Calculated properties

Crystal	Space group	Case	Method	Remark	ω_max(Γ) [cm^-1]
LiAgCl2	R3m	-	optB88-vdW	without LO-TO splitting	358
Sc2Si2O7	P2_1/m	lattice parameters set to Y2Si2O7 values	r²SCAN	without LO-TO splitting	991